Calculated properties

* beta-Si3N4 (space group P63/m, No. 176), Re_Si, charge +1, spin 1, about Cs symmetry, nucleus: Si with 4 N at 1.72 to 1.74 Å, 3.09 Å from the atom with the most spin, mean of 2 alike: HSE06 (remark: the isotropic part lacks core polarization) ²⁹Si HFC Axx (principal value of smallest magnitude) -10.1 MHz, intermediate-magnitude principal value of the ²⁹Si hyperfine tensor -10.2 MHz, ²⁹Si HF tensor principal value Aii (largest in magnitude) -12.7 MHz